First-principles data

Within ωB97M-V/C-PCM//B3LYP-D4, Si–O bond cleavage in SiF₃-OGa(OH)₂(H₂O) (gallium silicate cluster model) by HF in aqueous solution (microsolvated by 3 extra waters, 1 mol/L etchant, associative route) (remark: this method missed its lab check; includes the metal's uptake of water; the metal may hold too few waters; forms with a further bridge, which can be much lower, were left out) is found to have a Gibbs free energy of the reactant complex relative to the separated reactants at 25 °C of -11.4 kJ mol⁻¹, a G(TS1) − G(separated reactants) for Si–F formation at 25 °C of 3.0 kJ mol⁻¹, a G(first intermediate, adduct) − G(separated reactants) at 25 °C of -24.1 kJ mol⁻¹, a ΔG of TS2 vs. separated reactants (H transfer, 25 °C) of -13.5 kJ mol⁻¹, a ΔG(IM2) relative to isolated reactants (adduct, T = 25 °C) of -17.3 kJ mol⁻¹ and a ΔG‡ for Si-O bond formation via TS3 measured from the separated reactants at 25 °C of -4.2 kJ mol⁻¹.